Computed values

formula & symmetry & case & functional & total energy with respect to the Pmmm-ordered phase [meV atom⁻¹] \\
\hline
MnCo2NiAl4 & Cmmm, orthorhombic & ordered, space group Cmmm, 43% unlike pairs & SevenNet-l3i5 (machine-learned potential) & 1.461 \\